Computed values

Calculations on the band of the Si-O stretch of OH bonded to Al and Si (one mode per cell) at the reacting site after the step Al-O-H* + HfCl4 → Al-O-HfCl3* + HCl (earlier: AlMe3 monomer binds at O-H and loses Me as CH4, then H2O replaces the grafted group's Me with OH, releasing CH4 (twice)) on α-cristobalite SiO2(101) slab bearing 4.9 single silanols (≡Si-OH) per square nanometer of surface (slab model with a cell area of 1.6 nm²) with PBEsol (remark: the product may have lower forms) yield a mean length of the stretching bonds of 1.683 Å.